DFT results

formula, system, theory, remark, result
F_O in low-density a-InGaZnO₄ (5.24 g/cm³), O site originally coordinated by Ga (1.82 Å) and two In (2.15 and 2.19 Å), DD-PBE0, a learned potential made the glass; not checked against measurements; one site in one model, "O vacancy filling energy relative to ½F₂ (q = 0 empty, q = +1 filled, EF at the CBM, negative if exothermic) -4.37 eV; O vacancy filling energy relative to ½F₂ (q = +2 empty, q = +1 filled, EF at the CBM, negative if exothermic) -6.24 eV"
amorphous SiO₂ with 4.1 OH/nm², "reaction C2H5O* + H* → EtOH at a full inhibitor layer of ethanol (bound by EtOH + OH* → C2H5O* + H2O; 3.4 per nm²), slab cell with a surface area of 1.45 nm²", optB88-vdW//r²SCAN+rVV10, r2SCAN+rVV10 missed its lab check on layers' densities and losses; one patch of a glass that a learned potential made; the slab has a lower form, reaction energy to the separated products 2.22 eV
SiCl₂I₂(ads) → SiClI₂(ads) + Cl(ads) on hexagonal MoSi₂(101̄1) (Si termination), -, RPBE//rev-vdW-DF2, "an earlier saddle may be higher; the reactant is unbound in this method, so this means little", transition-state energy relative to the adsorbed reactant 0.84 eV
clean (100) facet of the cubic polymorph of TaN (distorted structure), "C atom (in C4F6; bonded to 2 F and 2 C; one of 2 alike) of reacted octafluorocyclobutane (split into C4F6 (on Ta) and 2 × F (on Ta)), surface coverage 0.65 nm⁻²", r²SCAN ΔSCF on r²SCAN+rVV10 geometries, "its lab check passed, but had no case like this; the thin slab distorts; the surface is metastable, as it has a lower form; the slab is probably too thin, so it may be 0.4 eV off; other products may be lower", "C 1s BE (vs. EF, one-point calibration to experiment) 291.00 eV"